First-principles data

am-SiO2 with a surface OH concentration of 4.1 per nm², C atom (in a molecule with no bond to the surface; bonded to 3 H and C; one of 2 alike) of intact adsorbed acetylacetone (enol), coverage 0.69 per nm² / r²SCAN ΔSCF on r²SCAN+rVV10 geometries (remark: not checked against measurements; one small patch, and a learned potential made the glass; the surface is metastable, as it has a lower form) / EB(C 1s) − EB(C 1s of C bonded to 3 H and C in gaseous Hacac, 1.50 Å from its heavy neighbor) -0.25 eV / initial-state part of the C 1s shift (relative to C bonded to 3 H and C in gaseous Hacac, 1.50 Å from its heavy neighbour) 0.47 eV / final-state (screening) part of the C 1s shift (relative to C bonded to 3 H and C in gaseous Hacac, 1.50 Å from its heavy neighbour) -0.72 eV
amorphous Al2O3 with 7.2 OH per nm², C atom (bonded to 3 H and C; C-C 1.49 Å) of intact adsorbed acetone, coverage 0.90 per nm² / PBEsol ΔSCF on r²SCAN+rVV10 geometries (remark: not checked against measurements; one small patch, and a learned potential made the glass; the surface is metastable, as it has a lower form) / core-level C 1s binding-energy shift (relative to C bonded to 3 H and C in gaseous acetone) 0.33 eV